| Compound | Symmetry | System | Method | Remark | Result |
|---|---|---|---|---|---|
| surface reaction MoBr₄* + SiI₃* → MoBr₃* + SiBrI₃* on an Mo/Si-terminated (110) slab of tetragonal MoSi₂ | - | - | rev-vdW-DF2 | - | r(Mo···Br) of the scissile bond in the transition structure 3.57 Å; TS Br···Si distance (bond formation) 2.73 Å; imaginary frequency of the transition state (magnitude, rigid slab) 52 1/cm; q_ads(TS), net Bader charge -1.37 e; zero-point energy correction to the forward activation energy -0.01 eV |
| monoclinic InGaZnO₄ | P2/m | complex formed by a substitutional N impurity at the O site and an In vacancy defect, Ga and Zn ordered in rows, charge -1, spin 1/2, on the In site with 6 O at a mean 2.19 Å and the O site with 1 Ga and 3 In at a mean 2.15 Å, about C1 symmetry, nucleus: In with 5 O at 2.03 to 2.18 Å, 3.34 Å from the atom with the most spin | PBEsol on HSE06 geometries | this charge is never the stable one | quadrupolar coupling constant C_Q of ¹¹⁵In 350 MHz; site spin magnetisation (Voronoi-cell integration) 0.006 electrons |